{"compound": "TiMo₃S₅Se₃", "space_group": "P3m1, trigonal", "system": "using the TiSn₃S₅Se₃ cell parameters", "method": "rVV10", "remark": "doubtful", "total magnetic moment per atom [μ_B/atom]": 0.35}